## Au6AgSn [P-6m2], neutral Ag-on-Au antisite (site 2 of 2), 24-atom cell
TM results
remark: doubtful
DOS near E_F (about ±0.4 eV): 0.284 states/eV per atom

## Sr4In2N [I41/amd], P substituting for N, 1 in 4
GGA-PBEsol results
DOS near E_F (about ±0.4 eV): 0.521 states/eV per atom

## intermetallic Au4Al (0 0 1) [I4/m, #87], 9.5 Å film
r²SCAN results
γ_surf: 1.21 J m-2

## MgZr6Bi2 [P-62m], (10-10) surface, 13.5 Å film
r²SCAN+SOC results
DOS near E_F (about ±0.2 eV): 0.939 states/eV per atom